First-principles data

[harmonic transition-state theory on RPBE//rev-vdW-DF2] reaction Ni(acac)2* → Ni(CH3C(O)CC(CH3)O)(acac)* + H* on Al/Ni-terminated NiAl(110) precovered with 1.2 acac per nm², 1.64 nm² cell, acac: acetylacetonate (remark: may be too fast, as any rise to the separated fragments isn't counted; the reactant is unbound in this method, so this means little): log10 of the forward rate constant in s⁻¹ (200 °C) = -5.7, log10 of the forward rate constant in s⁻¹ (300 °C) = -2.8, log10 of the forward rate constant in s⁻¹ (400 °C) = -0.8
[harmonic transition-state theory on optB88-vdW//rev-vdW-DF2] the reaction HCHO* → HCO* + H* on Al/Rh-terminated RhAl(110) (remark: the same calculation in rev-vdW-DF2 missed its lab check on barriers): log10 of the forward rate constant in s⁻¹ (200 °C) = 9.2, log10 of the forward rate constant in s⁻¹ (300 °C) = 10.0, log10 of the forward rate constant in s⁻¹ (400 °C) = 10.5, log10 of the backward rate constant in s⁻¹ (300 °C, per site at unit coverages) = 7.0, log10 of the reaction probability per collision from the gas (300 °C) = 0.0
[harmonic transition-state theory on r2SCAN+rVV10//rev-vdW-DF2] surface reaction SiHI₂* → SiHI* + I* on the Si-terminated IrSi(011) surface (axes b < a < c) (remark: the same calculation in rev-vdW-DF2 missed its lab check on barriers): log10 of the forward rate constant in s⁻¹ (200 °C) = 11.9, log10 of the forward rate constant in s⁻¹ (300 °C) = 12.0, log10 of the forward rate constant in s⁻¹ (400 °C) = 12.1, log10 of the backward rate constant in s⁻¹ (300 °C, per site at unit coverages) = 7.7
[harmonic transition-state theory on rev-vdW-DF2] CCCCC* → CCCC* + C* on Al-terminated RuAl(100) (remark: this method missed its lab check on barriers; a much lower path may exist): log10 of the forward rate constant in s⁻¹ (200 °C) = -7.6, log10 of the forward rate constant in s⁻¹ (300 °C) = -3.9, log10 of the forward rate constant in s⁻¹ (400 °C) = -1.3, log10 of the backward rate constant in s⁻¹ (300 °C, per site at unit coverages) = 4.1
[harmonic transition-state theory on rev-vdW-DF2] CNC(CH₃)NC(a) → CNC(CH₂)NC(a) + H(a) on the Rh(111) facet (remark: this method missed its lab check on barriers): log10 of the forward rate constant in s⁻¹ (200 °C) = -2.7, log10 of the forward rate constant in s⁻¹ (300 °C) = -0.1, log10 of the forward rate constant in s⁻¹ (400 °C) = 1.7, log10 of the backward rate constant in s⁻¹ (300 °C, per site at unit coverages) = 5.7
[harmonic transition-state theory on rev-vdW-DF2] CHCHCHCCHO(a) → CCHCHCCHO(a) + H(a) on the Ir(111) facet (remark: this method missed its lab check on barriers): log10 of the forward rate constant in s⁻¹ (200 °C) = 7.9, log10 of the forward rate constant in s⁻¹ (300 °C) = 8.9, log10 of the forward rate constant in s⁻¹ (400 °C) = 9.6, log10 of the backward rate constant in s⁻¹ (300 °C, per site at unit coverages) = 7.5
[harmonic transition-state theory on RPBE//rev-vdW-DF2] decomposition of adsorbed Mo(CH₂CHCHCH₂)₂(CH₂CHCCH₂) to adsorbed Mo(CH₂CHCHCH₂)₂ and adsorbed CH₂CHCCH₂ on the Mo(110) surface (remark: only an estimate, as no saddle converged; further bonds break past the saddle): log10 of the forward rate constant in s⁻¹ (200 °C) = 8.2, log10 of the forward rate constant in s⁻¹ (300 °C) = 8.9, log10 of the forward rate constant in s⁻¹ (400 °C) = 9.4, log10 of the backward rate constant in s⁻¹ (300 °C, per site at unit coverages) = -0.1
[harmonic transition-state theory on rev-vdW-DF2] surface step NH₃* + I* ⟶ NH₂* + HI* on θ-CuAl₂(001) terminated by Al (remark: this method missed its lab check on barriers; the barrier may be too low, as DFT didn't follow the whole path; a lower minimum lies just before the saddle): log10 of the forward rate constant in s⁻¹ (200 °C, per site at unit coverages) = -3.2, log10 of the forward rate constant in s⁻¹ (300 °C, per site at unit coverages) = -0.1, log10 of the forward rate constant in s⁻¹ (400 °C, per site at unit coverages) = 2.1
[harmonic transition-state theory on RPBE//rev-vdW-DF2] SiH₃SiH₂* → SiH₃* + SiH₂* on Si-terminated Mo₃Si(110) (remark: an adsorbate has partly split): log10 of the forward rate constant in s⁻¹ (200 °C) = 8.6, log10 of the forward rate constant in s⁻¹ (300 °C) = 9.4, log10 of the forward rate constant in s⁻¹ (400 °C) = 9.9
[harmonic transition-state theory on rev-vdW-DF2] the reaction Ti(CH3)Cl3* → Ti(CH2)Cl3* + H* on Al-terminated γ-TiAl(110) (remark: this method missed its lab check on barriers): log10 of the forward rate constant in s⁻¹ (200 °C) = -0.4, log10 of the forward rate constant in s⁻¹ (300 °C) = 2.0, log10 of the forward rate constant in s⁻¹ (400 °C) = 3.6, log10 of the backward rate constant in s⁻¹ (300 °C, per site at unit coverages) = 1.2, log10 of the reaction probability per collision from the gas (300 °C) = 0.0
[harmonic transition-state theory on r2SCAN+rVV10//rev-vdW-DF2] reaction Ru(cyclo[C(CH(CH2)(CH3))CHCHC(CH3)CHCH])(chd)* → Ru(chd)* + cyclo[C(CH(CH2)(CH3))CHCHC(CH3)CHCH]* on Ru(10-15), chd: 1,3-cyclohexadiene (remark: the same calculation in rev-vdW-DF2 missed its lab check on barriers; the barrier may be too low, as DFT didn't follow the whole path): log10 of the forward rate constant in s⁻¹ (200 °C) = 11.7, log10 of the forward rate constant in s⁻¹ (300 °C) = 11.9, log10 of the forward rate constant in s⁻¹ (400 °C) = 12.1, log10 of the backward rate constant in s⁻¹ (300 °C, per site at unit coverages) = 1.5
[harmonic transition-state theory on r2SCAN+rVV10//rev-vdW-DF2] surface reaction TaNI₄(ads) + H(ads) → TaNI₃(ads) + HI(ads) on N-terminated ε-TaN(101̄1) (remark: the same calculation in rev-vdW-DF2 missed its lab check on barriers; only an estimate, as no saddle converged): log10 of the forward rate constant in s⁻¹ (200 °C, per site at unit coverages) = -14.2, log10 of the forward rate constant in s⁻¹ (300 °C, per site at unit coverages) = -9.3, log10 of the forward rate constant in s⁻¹ (400 °C, per site at unit coverages) = -5.8, log10 of the backward rate constant in s⁻¹ (300 °C, per site at unit coverages) = 1.8